BAs (space group F-43m) doped with Mg to 2.3×10²¹ cm⁻³ (6.25% substitution of B), periodic dopants in the neutral charge state, lattice vectors of the r2SCAN-relaxed undoped host, spin-orbit effects omitted | DFT (r2SCAN) (remark: the same calculation in HSE06 missed its lab check; the mass is rough, as the band is strongly mixed) | optical effective mass of the holes: 0.434 m_e | unscreened plasma energy: 2.69 eV
InSb (F-43m) with C on 3.12% of the Sb sites (4.5×10²⁰ cm⁻³), periodic array of neutral dopants, at the undoped r2SCAN+rVV10 lattice, no spin-orbit coupling | DFT (r2SCAN) (remark: the same calculation in HSE06 missed its lab check) | optical effective mass of the holes: 0.389 m_e | unscreened plasma energy: 1.26 eV